Relaxed structures from a DFT study of RuF adsorbed on Ru/Si-terminated CsCl-type RuSi(110) precovered with 4.1 F per nm²

They can include metastable forms and reference structures, such as a clean host or a free molecule. Learned potentials proposed many of the starting structures, and made any amorphous part.

A slab (F5Ru33Si32), relaxed in rev-vdW-DF2 with the first 32 atoms held:
70
Lattice="10.1525 0 0 -3.3842 9.5719 0 0 0 22.5" pbc="T T F"
Ru 0.846 1.196 6
Si 3.384 1.196 6
Ru 5.922 1.196 6
Si 8.46 1.196 6
Si 0 3.59 6
Ru 2.538 3.59 6
Si 5.076 3.59 6
Ru 7.614 3.59 6
Ru -0.846 5.982 6
Si 1.692 5.982 6
Ru 4.23 5.982 6
Si 6.768 5.982 6
Si -1.692 8.375 6
Ru 0.846 8.375 6
Si 3.384 8.375 6
Ru 5.922 8.375 6
Si 0 0 8.072
Ru 2.538 0 8.072
Si 5.076 0 8.072
Ru 7.614 0 8.072
Ru -0.846 2.393 8.072
Si 1.692 2.393 8.072
Ru 4.23 2.393 8.072
Si 6.768 2.393 8.072
Si -1.692 4.786 8.072
Ru 0.846 4.786 8.072
Si 3.384 4.786 8.072
Ru 5.922 4.786 8.072
Ru -2.538 7.179 8.072
Si 0 7.179 8.072
Ru 2.538 7.179 8.072
Si 5.076 7.179 8.072
Ru 5.889 1.168 10.042
Ru 2.505 3.559 10.019
Ru 7.615 3.589 9.998
Ru -0.831 6.022 10.042
Ru 4.237 5.978 9.99
Ru 5.94 8.417 10.018
Ru 0.83 1.208 10.091
Ru 0.885 8.347 10.133
Si 3.373 1.202 10.186
Si 8.434 1.22 10.194
Si -0.031 3.607 10.195
Si 5.092 3.616 10.207
Si 1.734 5.966 10.219
Si 6.749 5.959 10.207
Si 3.414 8.342 10.219
Si -1.701 8.385 10.186
Ru 2.531 0.006 12.111
Ru 7.634 0.004 12.122
Ru 9.247 2.436 12.134
Ru 4.196 2.5 12.11
Ru 0.849 4.768 12.122
Ru 7.503 7.177 12.11
Si 1.701 2.385 12.212
Ru 5.969 4.754 12.176
Ru 2.7 7.065 12.214
Si -3.372 9.568 12.213
Si 5.183 0.338 12.257
Si -0.282 6.969 12.254
Si 6.816 2.439 12.87
Si 8.434 4.727 12.868
Si 3.466 4.826 12.901
Si 5.066 7.09 12.9
Ru 1.116 8.185 13.61
F 6.724 2.278 14.486
F 3.312 4.654 14.51
F -1.599 4.868 14.485
F 5.178 7.294 14.509
F 1.161 8.15 15.466

A slab (F5Ru33Si32), relaxed in rev-vdW-DF2 with the first 32 atoms held:
70
Lattice="10.1525 0 0 -3.3842 9.5719 0 0 0 22.5" pbc="T T F"
Ru 0.846 1.196 6
Si 3.384 1.196 6
Ru 5.922 1.196 6
Si 8.46 1.196 6
Si 0 3.59 6
Ru 2.538 3.59 6
Si 5.076 3.59 6
Ru 7.614 3.59 6
Ru -0.846 5.982 6
Si 1.692 5.982 6
Ru 4.23 5.982 6
Si 6.768 5.982 6
Si -1.692 8.375 6
Ru 0.846 8.375 6
Si 3.384 8.375 6
Ru 5.922 8.375 6
Si 0 0 8.072
Ru 2.538 0 8.072
Si 5.076 0 8.072
Ru 7.614 0 8.072
Ru -0.846 2.393 8.072
Si 1.692 2.393 8.072
Ru 4.23 2.393 8.072
Si 6.768 2.393 8.072
Si -1.692 4.786 8.072
Ru 0.846 4.786 8.072
Si 3.384 4.786 8.072
Ru 5.922 4.786 8.072
Ru -2.538 7.179 8.072
Si 0 7.179 8.072
Ru 2.538 7.179 8.072
Si 5.076 7.179 8.072
Ru 0.841 1.2 9.996
Ru 5.919 1.192 10.023
Ru 2.576 3.62 10.049
Ru 7.636 3.604 10.039
Ru -0.847 5.964 10.013
Ru 5.915 8.336 10.045
Ru 0.855 8.414 10.03
Ru 4.199 6.002 10.114
Si 3.356 1.21 10.183
Si 8.462 1.202 10.206
Si 0.02 3.564 10.19
Si 5.119 3.567 10.221
Si 1.656 6.007 10.202
Si 6.779 5.972 10.189
Si -1.675 8.393 10.211
Si 3.368 8.37 10.204
Ru 7.607 0.031 12.11
Ru 2.47 0.073 12.149
Ru 4.264 2.314 12.13
Ru -0.819 2.364 12.14
Ru 0.818 4.773 12.119
Ru 5.944 4.785 12.13
Ru -2.401 7.169 12.119
Si 8.425 4.752 12.218
Ru 2.392 7.191 12.193
Si 1.644 9.495 12.247
Si 3.284 4.509 12.26
Si 5.385 7.434 12.269
Si 1.652 2.38 12.843
Si 6.765 2.457 12.762
Si 0.047 0.064 12.878
Si 0.022 7.3 12.91
Ru 4.054 6.184 13.644
F 6.816 2.403 14.391
F 1.71 2.529 14.464
F -0.032 7.201 14.53
F 6.681 9.524 14.495
F 3.978 6.268 15.496

A slab (F5Ru33Si32), relaxed in rev-vdW-DF2 with the first 32 atoms held:
70
Lattice="10.1525 0 0 -3.3842 9.5719 0 0 0 22.5" pbc="T T F"
Ru 0.846 1.196 6
Si 3.384 1.196 6
Ru 5.922 1.196 6
Si 8.46 1.196 6
Si 0 3.59 6
Ru 2.538 3.59 6
Si 5.076 3.59 6
Ru 7.614 3.59 6
Ru -0.846 5.982 6
Si 1.692 5.982 6
Ru 4.23 5.982 6
Si 6.768 5.982 6
Si -1.692 8.375 6
Ru 0.846 8.375 6
Si 3.384 8.375 6
Ru 5.922 8.375 6
Si 0 0 8.072
Ru 2.538 0 8.072
Si 5.076 0 8.072
Ru 7.614 0 8.072
Ru -0.846 2.393 8.072
Si 1.692 2.393 8.072
Ru 4.23 2.393 8.072
Si 6.768 2.393 8.072
Si -1.692 4.786 8.072
Ru 0.846 4.786 8.072
Si 3.384 4.786 8.072
Ru 5.922 4.786 8.072
Ru -2.538 7.179 8.072
Si 0 7.179 8.072
Ru 2.538 7.179 8.072
Si 5.076 7.179 8.072
Ru 0.847 1.196 10.001
Ru 2.535 3.593 9.995
Ru 4.227 5.984 10.002
Ru 5.918 8.376 9.995
Ru 5.895 1.204 10.094
Ru 7.651 3.551 10.114
Ru -0.872 5.991 10.093
Ru 0.855 8.359 10.073
Si 3.335 1.209 10.192
Si 8.516 1.178 10.217
Si 0.034 3.545 10.217
Si 5.032 3.636 10.214
Si 1.734 5.959 10.192
Si 6.711 6.011 10.215
Si 3.42 8.346 10.193
Si -1.719 8.418 10.191
Ru 4.089 2.437 12.125
Ru 0.888 4.763 12.115
Ru 5.903 4.804 12.136
Ru 2.579 7.153 12.131
Ru 7.53 7.302 12.125
Ru 4.267 9.544 12.115
Ru -0.831 9.565 12.149
Si 6.493 2.232 12.243
Ru -0.712 2.301 12.228
Si 0.036 7.199 12.232
Si 1.687 9.536 12.231
Si -1.627 5.105 12.252
Si 3.42 4.8 12.839
Si 5.079 7.145 12.838
Si 0.074 0.051 12.948
Si 1.672 2.31 12.948
Ru 7.876 3.405 13.653
F 3.38 4.804 14.464
F 5.062 7.184 14.463
F 1.718 2.404 14.567
F 6.771 9.549 14.566
F 7.959 3.344 15.506

A slab (F5Ru33Si32), relaxed in rev-vdW-DF2 with the first 32 atoms held:
70
Lattice="10.1525 0 0 -3.3842 9.5719 0 0 0 22.5" pbc="T T F"
Ru 0.846 1.196 6
Si 3.384 1.196 6
Ru 5.922 1.196 6
Si 8.46 1.196 6
Si 0 3.59 6
Ru 2.538 3.59 6
Si 5.076 3.59 6
Ru 7.614 3.59 6
Ru -0.846 5.982 6
Si 1.692 5.982 6
Ru 4.23 5.982 6
Si 6.768 5.982 6
Si -1.692 8.375 6
Ru 0.846 8.375 6
Si 3.384 8.375 6
Ru 5.922 8.375 6
Si 0 0 8.072
Ru 2.538 0 8.072
Si 5.076 0 8.072
Ru 7.614 0 8.072
Ru -0.846 2.393 8.072
Si 1.692 2.393 8.072
Ru 4.23 2.393 8.072
Si 6.768 2.393 8.072
Si -1.692 4.786 8.072
Ru 0.846 4.786 8.072
Si 3.384 4.786 8.072
Ru 5.922 4.786 8.072
Ru -2.538 7.179 8.072
Si 0 7.179 8.072
Ru 2.538 7.179 8.072
Si 5.076 7.179 8.072
Ru 0.855 1.19 10.002
Ru 5.95 1.227 10.022
Ru 2.573 3.63 10.023
Ru -0.866 5.944 10.021
Ru 5.896 8.328 10.023
Ru 0.857 8.368 9.99
Ru 7.65 3.563 10.063
Si 3.371 1.165 10.203
Si 8.493 1.179 10.181
Si 0.027 3.564 10.181
Si 5.092 3.579 10.177
Ru 4.133 6.05 10.192
Si 6.785 5.971 10.177
Si -1.666 8.399 10.202
Si 1.639 6.026 10.279
Si 3.326 8.411 10.278
Ru 7.644 0.061 12.132
Ru -0.765 2.335 12.125
Ru 4.234 2.32 12.09
Ru 0.797 4.738 12.131
Ru 5.965 4.757 12.09
Ru -2.464 7.201 12.089
Ru 2.538 0.001 12.175
Si 6.765 2.413 12.216
Si 3.245 4.457 12.212
Si 8.441 4.785 12.216
Si 5.346 7.42 12.212
Ru 2.129 7.468 12.318
Si 0.081 0.06 12.861
Si 5.106 0.195 12.941
Si 1.665 2.296 12.861
Si -0.173 7.086 12.946
Ru 3.983 6.16 13.432
F 2.525 7.189 14.415
F 1.766 2.457 14.48
F 6.736 9.48 14.48
F 5.196 0.353 14.552
F -0.288 6.948 14.557

A slab (F4Ru32Si32), relaxed in rev-vdW-DF2 with the first 32 atoms held:
68
Lattice="10.1525 0 0 -3.3842 9.5719 0 0 0 22.5" pbc="T T F"
Ru 0.846 1.196 6
Si 3.384 1.196 6
Ru 5.922 1.196 6
Si 8.46 1.196 6
Si 0 3.59 6
Ru 2.538 3.59 6
Si 5.076 3.59 6
Ru 7.614 3.59 6
Ru -0.846 5.982 6
Si 1.692 5.982 6
Ru 4.23 5.982 6
Si 6.768 5.982 6
Si -1.692 8.375 6
Ru 0.846 8.375 6
Si 3.384 8.375 6
Ru 5.922 8.375 6
Si 0 0 8.072
Ru 2.538 0 8.072
Si 5.076 0 8.072
Ru 7.614 0 8.072
Ru -0.846 2.393 8.072
Si 1.692 2.393 8.072
Ru 4.23 2.393 8.072
Si 6.768 2.393 8.072
Si -1.692 4.786 8.072
Ru 0.846 4.786 8.072
Si 3.384 4.786 8.072
Ru 5.922 4.786 8.072
Ru -2.538 7.179 8.072
Si 0 7.179 8.072
Ru 2.538 7.179 8.072
Si 5.076 7.179 8.072
Ru 5.901 1.163 10.041
Ru 2.512 3.559 10.041
Ru 7.61 3.593 10.006
Ru -0.822 6.013 10.041
Ru 4.235 5.979 10.006
Ru 5.942 8.41 10.04
Ru 0.843 1.199 10.101
Ru 0.852 8.37 10.099
Si 3.385 1.197 10.176
Si 8.434 1.217 10.194
Si -0.028 3.609 10.194
Si 5.082 3.598 10.21
Si 1.72 5.963 10.193
Si 6.762 5.974 10.21
Si -1.692 8.375 10.176
Si 3.412 8.356 10.194
Ru 7.613 0.002 12.132
Ru 4.23 2.403 12.117
Ru 9.252 2.432 12.13
Ru 0.844 4.788 12.132
Ru 2.598 7.137 12.129
Ru 7.606 7.177 12.116
Ru -0.841 9.569 12.125
Si 5.095 0.019 12.224
Si 1.701 2.417 12.223
Ru 5.927 4.784 12.155
Si -0.01 7.158 12.221
Si 6.75 9.557 12.223
Si 6.794 2.408 12.784
Si 3.393 4.814 12.785
Si 8.455 4.759 12.782
Si 5.054 7.163 12.784
F 6.638 2.329 14.408
F 3.366 4.652 14.409
F -1.675 4.933 14.406
F 5.198 7.244 14.408
